compound; space group; system; method; remark; result
monoclinic Ca2TbRuO6; P2_1/c; -; DFT (r2SCAN); 4f moments left out; "largest atomic moment 1.61 μB; magnetisation 0.00 T; lead of parallel spins over the best other order -25 meV per magnetic atom"
Zr3Si2; P4/mbm; -; DFT (r2SCAN); -; "ratio of the second-greatest to the greatest of the three principal plasma energies 0.87; share of sunlight that a flat surface absorbs 47 %; plasmonic quality −ε1/ε2 at 1550 nm 0.27; reflectance at 1550 nm 66 %; contrast of the reflectance between polarisations at 1550 nm 1 points"
monoclinic Sc2Ti2O7; C2/m; -; DFT (PBEsol); -; volume 12.9 Å³/atom
RbCO2N4; P-1; (232) surface; DFT (r2SCAN); -; surface energy 0.13 J/m2
orthorhombic Pd3Ag; Cmmm; -; DFT (r2SCAN); the magnetic order is undecided; "largest atomic moment 0.21 μB; magnetisation 0.09 T; size of the spin polarisation at Fermi level 18 %; lead of parallel spins over the best other order 1 meV per magnetic atom"
Tl3BSe2S; P21/m; (032) surface; r2SCAN+rVV10; -; surface energy 0.28 J/m2
orthorhombic AuAsS; Pca2_1; -; a photodiode's simulation (drift-diffusion, with HSE06's gap and carriers and r2SCAN+rVV10's spectrum); -; "photodiode bandwidth 9.67 GHz; bandwidth-efficiency product 9.54 GHz; saturation current density 1169.9 A/cm²; quantum efficiency at 980 nm 99 %"
monoclinic Ti4CN; P2_1/c; -; r2SCAN+rVV10; -; "ratio of the second-greatest to the greatest of the three principal plasma energies 0.94; share of sunlight that a flat surface absorbs 50 %; transmittance of daylight through a film 10 nm thick 28 %; plasmonic quality −ε1/ε2 at 1064 nm 0.00; reflectance at 1064 nm 54 %; contrast of the reflectance between polarisations at 1064 nm 5 points"